| Crystal | Symmetry | Functional | Computed E_g^dir (G0W0+SOC) [eV] | Computed energy of the minimum direct gap above E_g in G₀W₀ with SO coupling [eV] |
|---|---|---|---|---|
| Sb2Se2S | Pnma, no. 62 | G0W0 from r²SCAN (with r²SCAN's spin-orbit coupling added) | 1.56 | 0.05 |